Calculated properties

r2SCAN predicts that cubic Sc2O3 (111) has a surface energy per unit area of 1.14 J/m^2.

r2SCAN predicts that the (103) surface of AgHg2AlSe4 (space group I-4) has a surface energy per unit area of 0.31 J/m^2.

r2SCAN predicts that Ge5 Y3 (133) (space group Fdd2, no. 43) has a surface energy per unit area of 0.88 J/m^2.

r2SCAN gives As2 Cu3 Sr1 (001) (space group C2/m, no. 12) a surface energy per unit area of 0.73 J/m^2.

r2SCAN predicts that ordered Mg0.75Cd0.25S (010) (space group Pmn21, no. 31) has a surface energy per unit area of 0.55 J/m^2.

r2SCAN gives Bi2 Os1 Sc6 (10-10) (space group P-62m, no. 189) a surface energy per unit area of 0.93 J/m^2.

r2SCAN gives B4 Hf1 Ho1 (10-12) (space group P6/mmm, no. 191) a surface energy per unit area of 2.54 J/m^2.

r2SCAN gives the (10-12) surface of LaNi5In (space group P63/mmc) a surface energy per unit area of 1.62 J/m^2.

r2SCAN predicts that the (210) surface of NiRhB (space group Pnma) (no spin) has a surface energy per unit area of 2.09 J/m^2.

r2SCAN predicts that the (201) surface of HfZr4C4 (space group C2/m) has a surface energy per unit area of 2.25 J/m^2.

r2SCAN+rVV10 gives Ge1 In1 Pt1 (102) (space group P4/nmm, no. 129) a surface energy per unit area of 1.22 J/m^2.

r2SCAN+rVV10 predicts that In2 Sn1 (101) (space group C2/m, no. 12) has a surface energy per unit area of 0.49 J/m^2.

r2SCAN+rVV10 predicts that the (001) surface of orthorhombic CaHfO3 (space group Pnma) has a surface energy per unit area of 1.62 J/m^2.

r2SCAN predicts that stannite-type Cu2MgSnS4 (001) (remark: may be polar) has a surface energy per unit area of 1.09 J/m^2.

r2SCAN predicts that B3 Ta1 V1 (151) (space group Cmcm, no. 63) has a surface energy per unit area of 2.81 J/m^2.

r2SCAN predicts that Ge1 N3 Ti4 (10-12) (space group P63/mmc, no. 194) has a surface energy per unit area of 1.91 J/m^2.

r2SCAN gives cubic SrZrO3 (110) (space group Pm-3m, no. 221) (remark: may be polar) a surface energy per unit area of 3.63 J/m^2.

r2SCAN gives the (100) surface of YZrFe4 (space group F-43m) a surface energy per unit area of 2.07 J/m^2.

r2SCAN predicts that Li1 Pd6 Ti1 (100) (space group P4/mmm, no. 123) has a surface energy per unit area of 1.46 J/m^2.

r2SCAN+rVV10 gives Be1 Cd2 Te3 (22-1) (space group Cc, no. 9) a surface energy per unit area of 0.53 J/m^2.

PBEsol gives the (110) surface of Heusler Ni2MnSb (space group Fm-3m) a surface energy per unit area of 1.23 J/m^2.

r2SCAN+rVV10 gives the (010) surface of LuYO2(O2) (space group Cm) a surface energy per unit area of 1.73 J/m^2.

r2SCAN+rVV10 predicts that the (100) surface of As2Se3 (space group C2/m) has a surface energy per unit area of 0.20 J/m^2.

r2SCAN gives orthorhombic PdSi (011) a surface energy per unit area of 1.18 J/m^2.

r2SCAN predicts that the (110) surface of Sc2TiPt3 (space group Immm) has a surface energy per unit area of 1.60 J/m^2.

r2SCAN gives the (01-12) surface of Ra5Nb4O15 (space group P-3m1) a surface energy per unit area of 0.77 J/m^2.

r2SCAN+rVV10 predicts that Ni2 Pd1 S4 (121) (space group Imma, no. 74) has a surface energy per unit area of 0.98 J/m^2.

r2SCAN predicts that Ir1 Ni1 Zr1 (011) (space group Imma, no. 74) (spin-unpolarized) has a surface energy per unit area of 2.23 J/m^2.

r2SCAN predicts that the (0001) surface of HfZr (space group P-6m2) has a surface energy per unit area of 2.08 J/m^2.

r2SCAN+rVV10 gives Cu2 Hg1 Se2 Si1 Te2 (001) (space group Fmm2, no. 42) (remark: may be polar) a surface energy per unit area of 0.83 J/m^2.

r2SCAN predicts that the (001) surface of Zr5AlPb2 (space group I4/mcm) has a surface energy per unit area of 1.50 J/m^2.

r2SCAN+rVV10 gives Al1 Ge1 Ho1 (010) (space group Cmcm, no. 63) a surface energy per unit area of 1.56 J/m^2.